First-principles data

According to r2SCAN+rVV10, Cs2PdPt2O4 (space group C2/m) has a crystal density of 7.55 g cm⁻³, an E_hull (compound itself excluded from the hull) of 106 meV/atom and an E_coh of 4.19 eV atom⁻¹.
According to r²SCAN, Pt3Ba (space group R-3m) has a crystal density of 14.75 g cm⁻³, an E_hull (compound itself excluded from the hull) of 8 meV/atom, an E_coh of 5.48 eV atom⁻¹ and a density of states at the Fermi energy of 0.55 per eV per atom.
At the r²SCAN level, delafossite copper tantalum nitride (space group R-3m) shows a net magnetic moment μ of 0.0 Bohr magnetons per atom.
At the r²SCAN level, Mg3La2Li (space group P4_332) shows a formation energy from the elements of -0.1 eV atom⁻¹.
According to GGA-PBE, NiAs-type BiRh(10-10) surface has a specific surface energy of 0.7 J/m^2.
At the r2SCAN+rVV10 level, Ru2MoZr (space group I4/mmm) shows a net magnetic moment μ of 0.0 Bohr magnetons per atom.
At the r²SCAN level, RhZnSb (space group Pnma) shows a crystal density of 8.57 g cm⁻³, an E_hull (compound itself excluded from the hull) of 228 meV/atom, an E_coh of 3.39 eV atom⁻¹ and a density of states at the Fermi energy of 0.74 per eV per atom.
At the r²SCAN level, a (112)-oriented surface of CaMgSi (calcium magnesium silicide) (space group I4/mmm) shows a vacuum work function of 3.9 eV.
According to r²SCAN, the He(i) defect in TiYSi (space group P4/nmm) has a single-atom helium binding energy in the host of -1.21 eV, a partial atomic volume of a single added He atom of 4.2 Å^3 and a Δμ_tot of the cell upon incorporation of a single He atom of 0.14 μB.
According to r2SCAN+rVV10, the (10-12) surface of BaAuSb (space group P63/mmc) has a vacuum work function of 3.4 eV.
According to r²SCAN, ScNiAs (space group F-43m) has a V/N of 16 Å³/atom.
According to r2SCAN+rVV10, YNaPo2 (space group I4_1/amd) has a V/N of 33 Å³/atom.
At the r²SCAN level, BaTa2O6 (barium metatantalate) (space group P-31m) shows a V/N of 16 Å³/atom.
At the r2SCAN+rVV10 level, Ir2CsP2 (space group I4/mmm) shows a crystal density of 8.73 g cm⁻³, an E_hull (compound itself excluded from the hull) of -116 meV/atom, an E_coh of 5.36 eV atom⁻¹ and a density of states at the Fermi energy of 0.22 per eV per atom.
According to r2SCAN+rVV10, Ta2Si (ditantalum silicide) (space group I4/mcm) has a formation energy from the elements of -0.6 eV atom⁻¹. When it is measured, the formation enthalpy is -0.4367 eV/atom (tetragonal).
At the r2SCAN+rVV10 level, RhTeI (space group Pmmn) shows an E_exf of 18.4 meV/Å^2.
At the r2SCAN+rVV10 level, SnSc3B(210) surface (space group Pm-3m) shows a specific surface energy of 1.9 J/m^2.
At the HSE level, Ge3O5F2 (space group Immm) shows a calculated energy gap of 4.1 eV.
According to r²SCAN, In2Sc (space group I4_1/amd) has a net magnetic moment μ of 0.0 Bohr magnetons per atom.
At the r²SCAN level, Ag11Sb(10-10) surface (space group P-3m1) shows a specific surface energy of 0.8 J/m^2.
At the r²SCAN level, Y2AsO2 (space group Cmce) shows a formation energy from the elements of -3.0 eV atom⁻¹.
At the r²SCAN level, Si: silicon with 1 C, 2 O and 2 H added, structure 13cb05 shows an energy difference ΔE with respect to the starting configuration of -0.91 eV.
At the r²SCAN level, CaBeO2 (space group P3121) shows a formation energy from the elements of -3.1 eV atom⁻¹.
According to GGA-PBE, NbYN2 (space group R-3m) has a net magnetic moment μ of 0.0 Bohr magnetons per atom.
At the r2SCAN+rVV10 level, RbI7 (space group P2_1/c) shows a V/N of 46 Å³/atom.
At the r2SCAN+rVV10 level, orthorhombic dicalcium silicide (space group Pnma) shows a crystal density of 2.20 g cm⁻³, an E_hull (compound itself excluded from the hull) of -44 meV/atom and an E_coh of 3.64 eV atom⁻¹. Experiment gives it a density of 2.17 g/cm³ (PbCl2 type).
According to r²SCAN, D023 zirconium trialuminide(110) surface has a vacuum work function of 4.1 eV. Experiment gives ZrAl3 (phase not stated) a work function of 3.31 eV (1400 K, approximate).
At the HSE level, ZnCl2 (space group P42/nmc) shows a calculated Eg^dir of 5.31 eV.
According to learned potential, on a structure that it relaxed and DFT didn't, BiCuLaAs(102) surface (space group P4/nmm) has a MLIP adsorption energy of H (MLIP-relaxed structure, no DFT relaxation) of -0.24 eV, an E_ads of CH3 (MLIP energy and geometry, no DFT relaxation) of 0.41 eV and a MLIP adsorption energy of H relative to that of CH3 (MLIP-relaxed structure, no DFT relaxation) of -0.65 eV.
At the r²SCAN level, KB2F7 (space group R-3) shows a formation energy from the elements of -3.1 eV atom⁻¹.
At the RPBE level, Pt3U(111) surface (space group Pm-3m) shows a RPBE adsorption energy of H of -0.03 eV, an E_ads of CO (RPBE) of -0.80 eV and a ΔE(*H) − ΔE(*CO) (GGA-RPBE) of 0.77 eV.
According to VASP (PBEsol), CdTe-based alloy (MgTe fraction: 8%, dopant: Li, doping level: 10^17/cm³, growth temp.: 750 °C, anion share: 1) (remark: in holes, at the solubility limit) has a log₁₀ of the upper limit on doping in cm⁻³ of 19.82.